Simulation summary

Crystal & System & Theory & Remark & Result \\
\hline
Al-terminated θ-CuAl2(110) / 4 atomic planes of rock-salt TiN(001) / Al-terminated θ-CuAl2(110) junction & bottom-up layer order, 5:12:5 surface meshes in the common cell, largest strain 2.8%, in-plane misorientation of close-packed rows 16° between layers 1 and 2 and 16° between layers 2 and 3 & r2SCAN & an idealized interface; a lower structure may exist & interlayer spacing at the TiN/top CuAl$_{2}$ interface 2.07 Å; shortest N-Al distance across the top TiN/CuAl$_{2}$ interface 1.89 Å; shortest N-Cu distance across the top TiN/CuAl$_{2}$ interface 1.95 Å; shortest Ti-Al distance across the top TiN/CuAl$_{2}$ interface 2.74 Å; shortest Ti-Cu distance across the top TiN/CuAl$_{2}$ interface 2.59 Å \\
CHF$_{3}$ on bare beta-Ga$_{2}$O$_{3}$(010) & molecular adsorption, coverage 0.73 nm⁻² & ωB97M-V//r2SCAN+rVV10 & not checked against measurements; the surface is metastable, as it has a lower form & adsorption energy E$_{ads}$ (negative = exothermic) -0.67 eV \\